Calculated properties

parallel bilayer of InSe in AbbA AbbA stacking, 1 GPa pressure applied perpendicular to the layers, first letter is the lowest site, anion sites in capitals by LDA (remark: not checked against measurements) => energy (enthalpy) relative to AbbA BccB stacking 149.27 meV per unit cell, perpendicular distance between facing atomic planes of neighbouring layers 3.508 Å